Simulation summary

DFT-r2SCAN gives a (11-20)-oriented Cu2PdSc4Mg surface [R-3m, rhombohedral] (9.3 Å thick film) a γ_surf of 1.24 J m-2.
BLYP gives Ni2CaSiAs [I4mm, tetragonal] a D(E) averaged from about 0.2 eV below to about 0.2 eV above EF of 0.621 states/eV per atom.
DFT-r2SCAN gives the (11-20) surface of Hf2VCN2 [P3m1] (4.7 Å film) a WF of 3.25 eV.
SevenNet-0 (machine-learned potential) predicts that the (11-20) surface of CaYPd4Al2 [P-6m2] (6.5 Å film) has a γ_surf of 1.02 J m-2.